First-principles data

formula; symmetry; case; theory; remark; vacancy–solute binding energy, positive for attraction [eV]
N3Nb4; I4/mmm; vacancy-mediated Ir diffusion, substitutional on the Nb site, paired with V_Nb; PBEsol on r2SCAN geometries; "not checked against measurements; the host rearranges differently round the pair and the lone vacancy"; 0.66
AlIr; Pm-3m; vacancy-mediated Au diffusion, substitutional on the Ir site, paired with V_Ir; r2SCAN meta-GGA; "not checked against measurements; the ideal crystal is unstable in this method"; -0.05
NTa2; P-31m; vacancy-mediated vanadium diffusion, substitutional on the Ta site, paired with V_Ta; PBEsol on r2SCAN geometries; not checked against measurements; 0.18
Pd2Si; P-62m; vacancy-mediated Al diffusion, substitutional on the Pd site, paired with V_Pd; RPBE on r2SCAN geometries; not checked against measurements; 0.09
NbAl3; I4/mmm; Mn migration by the vacancy mechanism, on Al's site, paired with a vacancy of Al; optB86b-vdW on r2SCAN geometries; not checked against measurements; -0.08
Ti3SiC2; P63/mmc; Cd migration by the vacancy mechanism, on Si's site, paired with a vacancy of Si; PBEsol on r2SCAN geometries; not checked against measurements; -0.01
B2Hf; P6/mmm; vacancy-mediated vanadium diffusion, substitutional on the Hf site, paired with V_Hf; RPBE on r2SCAN geometries; "not checked against measurements; may not be converged with the cell's size"; 0.31
CMo; P-6m2; vacancy-mediated Ir diffusion, substitutional on the Mo site, paired with V_Mo; optB86b-vdW on r2SCAN geometries; not checked against measurements; 0.52
CTa2; P-3m1; vacancy-mediated Rh diffusion, substitutional on the Ta site, paired with V_Ta; optB86b-vdW on r2SCAN geometries; not checked against measurements; 0.57
Ni3Si; Pm-3m; Co migration by the vacancy mechanism, on Ni's site, paired with a vacancy of Ni; PBEsol on r2SCAN geometries; not checked against measurements; 0.03
AlNTi2; P63/mmc; vacancy-mediated Ca diffusion, substitutional on the Al site, paired with V_Al; PBEsol on r2SCAN geometries; not checked against measurements; 0.20
AlOs; Pm-3m; vacancy-mediated Ni diffusion, substitutional on the Os site, paired with V_Os; r2SCAN meta-GGA; not checked against measurements; 0.16